With HSE06 hybrid DFT, we obtain for Sn on Ga's site with added H near the interface of amorphous Al2O3 on amorphous InGa3Zn2O8 (0.7 Å into the amorphous InGa3Zn2O8 from interface 1) (remark: one site in one model; an unsure charge correction; not checked against measurements) an energy change on passivation, atoms exchanged with H2 molecules, Fermi level at midgap of amorphous InGa3Zn2O8 (negative if exothermic) of -2.11 eV.

With r2SCAN meta-GGA, we obtain for an O vacancy with added H near the interface of amorphous SiO2 on amorphous InGaZnO4 (6.3 Å into the amorphous InGaZnO4 from interface 2) (remark: one site in one model; an unsure charge correction; a lower structure may be missing; the passivant doesn't stay bonded at the defect; not checked against measurements) an energy change on passivation, atoms exchanged with H2 molecules, Fermi level at midgap of amorphous InGaZnO4 (negative if exothermic) of -1.40 eV.

With HISS, we obtain for W on In's site with added H near the interface of amorphous Al2O3 on bixbyite In2O3(001) (0.9 Å into the bixbyite In2O3 from interface 1) (remark: one site in one model; the passivant doesn't stay bonded at the defect; its depth differs with its charge; not checked against measurements) a defect passivation energy for atom exchange with H2 molecules at a mid-gap Fermi level in bixbyite-type In2O3 (negative when exothermic) of -1.83 eV.

Calculations on a near-interface Ge2O≡Ge• center with added H in HfO2/Ge(001) (depth 0.3 Å in the Ge, lower (001) face against HfO2, interface 2) with HSE06 hybrid DFT (remark: one site in one model; a lower structure may be missing; not checked against measurements) yield an energy of the passivation reaction with respect to free H2 molecules, for a Fermi level at the center of the Ge bandgap (negative values exothermic) of -0.46 eV.

With r2SCAN meta-GGA, we obtain for near-interfacial V_In defect with one H atom added, a-HfO2 on a-In3GaZn2O8 (3.2 Å into the a-In3GaZn2O8 from interface 1) (remark: one site in one model; not checked against measurements) an energy change on passivation, atoms exchanged with H2 molecules, Fermi level at midgap of amorphous In3GaZn2O8 (negative if exothermic) of -2.27 eV.

Calculations on an N dangling bond (backed by three Si) with added H near the interface of Si3N4 on Si(111) (5.1 Å into the amorphous Si3N4 from interface 1) with r2SCAN meta-GGA (remark: one site in one model; a lower structure may be missing; not checked against measurements) yield an energy of the passivation reaction with respect to free H2 molecules, for a Fermi level at the center of the Si bandgap (negative values exothermic) of -0.46 eV.

With HISS, we obtain for the O-centered Al₂O dangling bond near the monolayer MoS2–amorphous Al2O3 interface after H addition (1.8 Å into the a-Al2O3 from interface 1) (remark: one site in one model; a lower structure may be missing; not checked against measurements) a passivation reaction energy (negative if exothermic) exchanging atoms with H2 molecules (Fermi level at mid-gap of monolayer MoS2) of -2.24 eV.

With HSE06 hybrid DFT, we obtain for near-interfacial V_O defect with one H atom added, a-Al2O3 on a-InGaZnO4 (2.0 Å into the a-Al2O3 from interface 2) (remark: one site in one model; a lower structure may be missing; the passivant doesn't stay bonded at the defect; a nearby site is lower; a lower state of another sort isn't counted; includes a wider rearrangement of the stack; not checked against measurements) an energy change on passivation, atoms exchanged with H2 molecules, Fermi level at midgap of amorphous InGaZnO4 (negative if exothermic) of -1.78 eV.

Calculations on an As dangling bond (backed by three Ga) with added H near the interface of HfO2 on GaAs(110) (0.9 Å below interface 1 on the GaAs side, top HfO2/GaAs(110) interface) with HISS (remark: one site in one model; a lower structure may be missing; not checked against measurements) yield a passivation energy referenced to molecular H2 (negative = exothermic, E_F at mid-gap of GaAs) of 0.48 eV.

Calculations on the O-centered Hf₂O dangling bond near the monolayer WSe2–amorphous HfO2 interface after H addition (1.1 Å into the a-HfO2 from interface 1) with HISS (remark: one site in one model; a lower structure may be missing; not checked against measurements) yield a passivation reaction energy (negative if exothermic) exchanging atoms with H2 molecules (Fermi level at mid-gap of monolayer WSe2) of -0.86 eV.

With HSE06 hybrid DFT, we obtain for near-interfacial V_O defect with one H atom added, a-HfO2 on a-InGaZn4O7 (1.8 Å into the a-HfO2 from interface 1) (remark: one site in one model; the defect moves or rebonds away from this site; a lower structure may be missing; the passivant doesn't stay bonded at the defect; not checked against measurements) an energy change on passivation, atoms exchanged with H2 molecules, Fermi level at midgap of amorphous InGaZn4O7 (negative if exothermic) of -1.89 eV.

Calculations on an O vacancy with added H near the interface of amorphous HfO2 on amorphous InGa3Zn2O8 (5.8 Å into the amorphous HfO2 from interface 1) with HISS (remark: one site in one model; a lower structure may be missing; the passivant doesn't stay bonded at the defect; not checked against measurements) yield an energy change on passivation, atoms exchanged with H2 molecules, Fermi level at midgap of amorphous InGa3Zn2O8 (negative if exothermic) of -2.21 eV.

Calculations on an O vacancy with added 2 H near the interface of amorphous Al2O3 on amorphous InGaZn4O7 (0.4 Å into the amorphous Al2O3 from interface 2) with HISS (remark: one site in one model; a nearby site is lower; a lower state of another sort isn't counted; includes a wider rearrangement of the stack; an unsure charge correction; a lower structure may be missing; the passivant doesn't stay bonded at the defect; not checked against measurements) yield an energy change on passivation, atoms exchanged with H2 molecules, Fermi level at midgap of amorphous InGaZn4O7 (negative if exothermic) of -3.25 eV.

Calculations on a regular Si-Si bond with added H near the SiO2/Si(001) interface (model 2) (z = 1.9 Å into Si, with z = 0 at interface 1) with HISS (remark: one site in one model; not checked against measurements) yield an energy of the passivation reaction with respect to free H2 molecules, for a Fermi level at the center of the Si bandgap (negative values exothermic) of 0.63 eV.

Calculations on an N dangling bond (backed by three Ga) with added H near the interface of Si3N4 on the polar faces of Al0.25Ga0.75N (1.0 Å into the Al0.25Ga0.75N from interface 2, the N face, (000-1), of Al0.25Ga0.75N against Si3N4) with HSE06 hybrid DFT (remark: one site in one model; a lower structure may be missing; not checked against measurements) yield a passivation energy referenced to molecular H2 (negative = exothermic, E_F at mid-gap of Al0.25Ga0.75N) of -2.19 eV.

Calculations on near-interfacial V_In defect with one H atom added, a-HfO2 on a-In2O3 (3.0 Å into the a-In2O3 from interface 1) with HISS (remark: one site in one model; includes a wider rearrangement of the stack; not checked against measurements) yield an energy change on passivation, atoms exchanged with H2 molecules, Fermi level at midgap of amorphous In2O3 (negative if exothermic) of -2.44 eV.

With HISS, we obtain for Si_Ga with added H near the a-HfO2/a-InGaZnO4 interface (2.8 Å into the a-InGaZnO4 from interface 1) (remark: one site in one model; includes a wider rearrangement of the stack; not checked against measurements) an energy change on passivation, atoms exchanged with H2 molecules, Fermi level at midgap of amorphous InGaZnO4 (negative if exothermic) of -2.34 eV.

With HSE06 hybrid DFT, we obtain for a dangling-bond center Ga2In≡As• with added H near the interface of Al2O3-capped In0.5Ga0.5As(110) (1.0 Å into the In0.5Ga0.5As from interface 2, lower (110) face of In0.5Ga0.5As against Al2O3) (remark: one site in one model; a lower structure may be missing; not checked against measurements) a passivation energy referenced to molecular H2 (negative = exothermic, E_F at mid-gap of In0.5Ga0.5As) of 0.12 eV.

Calculations on a Si dangling bond (backed by three Si, a centre of the Pb family) with added H near the interface of (001) silicon with a Si2N2O overlayer (z = 0.9 Å into Si, with z = 0 at interface 1) with HSE06 hybrid DFT (remark: one site in one model; a lower structure may be missing; this method missed its lab check) yield an energy of the passivation reaction with respect to free H2 molecules, for a Fermi level at the center of the Si bandgap (negative values exothermic) of -0.97 eV.

Calculations on a Si dangling bond (backed by two Si and one Ge) with added H near the interface of SiO2 on Si0.75Ge0.25(110) strained to Si (distance from interface 2 into the Si0.75Ge0.25: 0.9 Å) with HSE06 hybrid DFT (remark: one site in one model; a lower structure may be missing; this method missed its lab check) yield a passivation energy referenced to molecular H2 (negative = exothermic, E_F at mid-gap of Si0.75Ge0.25) of -1.05 eV.

With HSE06 hybrid DFT, we obtain for a C dangling bond (backed by three Si) with added H near the interface of SiO2 on the polar faces of 4H-SiC (model 3) (0.9 Å into the 4H-SiC from interface 2, the C face, (000-1), of 4H-SiC against SiO2) (remark: one site in one model; a lower structure may be missing; this method missed its lab check) a passivation energy E_pass vs. H2 molecules at E_F = E_v + E_g/2 of 4H-SiC (exothermic if negative) of -2.22 eV.

Calculations on a near-interface Ge2O≡Ge• center with added H in Al2O3/Ge(001) (0.8 Å beneath the top (001) surface of Ge in contact with Al2O3, interface 1) with HISS (remark: one site in one model; a lower structure may be missing; not checked against measurements) yield an energy of the passivation reaction with respect to free H2 molecules, for a Fermi level at the center of the Ge bandgap (negative values exothermic) of -0.78 eV.

With HSE06 hybrid DFT, we obtain for a Ga dangling bond (backed by three N) with added H near the interface of SiO2 on the polar faces of Al0.25Ga0.75N (0.5 Å inside Al0.25Ga0.75N from interface 1, where its (0001) metal face meets SiO2) (remark: one site in one model; a lower structure may be missing; the passivant doesn't stay bonded at the defect; the defect moves or rebonds away from this site; not checked against measurements) a passivation energy referenced to molecular H2 (negative = exothermic, E_F at mid-gap of Al0.25Ga0.75N) of -0.02 eV.

With HISS, we obtain for an As dangling bond (backed by two Ga) with added H near the interface of Al2O3 on As-terminated GaAs(001) (0.7 Å below the upper Al2O3/As-terminated GaAs(001) interface (interface 1), in the GaAs) (remark: one site in one model; a lower structure may be missing; not checked against measurements) a passivation energy referenced to molecular H2 (negative = exothermic, E_F at mid-gap of GaAs) of -0.25 eV.

With HISS, we obtain for an O vacancy with added H near the interface of amorphous HfO2 on amorphous SiO2 (1.2 Å into the amorphous HfO2 from interface 1) (remark: one site in one model; a nearby site is lower; a lower state of another sort isn't counted; a lower structure may be missing; the passivant doesn't stay bonded at the defect; includes a wider rearrangement of the stack; not checked against measurements) an energy change on passivation, atoms exchanged with H2 molecules, Fermi level at midgap of amorphous HfO2 (negative if exothermic) of -0.92 eV.

With r2SCAN meta-GGA, we obtain for V_O + 2 H near the a-Al2O3/a-SiO2 interface (1.2 Å into the a-Al2O3 from interface 1) (remark: one site in one model; a nearby site is lower; a lower state of another sort isn't counted; includes a wider rearrangement of the stack; a lower structure may be missing; not checked against measurements) an energy change on passivation, atoms exchanged with H2 molecules, Fermi level at midgap of amorphous Al2O3 (negative if exothermic) of -0.15 eV.

With HISS, we obtain for a Si dangling bond (backed by three N) with added H near the interface of SiO2 on Si3N4 (model 2) (2.3 Å into the a-Si3N4 from interface 1) (remark: one site in one model; a lower structure may be missing; not checked against measurements) an energy change on passivation, atoms exchanged with H2 molecules, Fermi level at midgap of amorphous Si3N4 (negative if exothermic) of -1.87 eV.

Calculations on a near-interface Si dangling bond (Ge, O and Si back bonds) with extra H in HfO2/SiO2/Si0.5Ge0.5(001) (Si0.5Ge0.5 strained to Si) (0.6 Å below interface 1 on the Si0.5Ge0.5 side, top SiO2/Si0.5Ge0.5(001) interface) with r2SCAN meta-GGA (remark: one site in one model; a lower structure may be missing; the same calculation in HSE06 missed its lab check) yield a passivation energy referenced to molecular H2 (negative = exothermic, E_F at mid-gap of Si0.5Ge0.5) of -1.22 eV.